Calculated properties

compound  theory  remark  E_th (thermochemical, 0 K) [eV]
gas-phase dissociative ionization e⁻ + CrO2(OEt)2 → CrO(OEt)2 + O⁺ + 2 e⁻  r2SCAN-D4//ωB97X-D3(BJ)  not checked against measurements; the double hybrid and the other functionals disagree  19.02
gas-phase dissociative electron attachment e⁻ + VCl3(OSiMe3) → VCl2(OSiMe3)⁻ + Cl  PBE0-D3(BJ)//ωB97X-D3(BJ)  not checked against measurements  1.02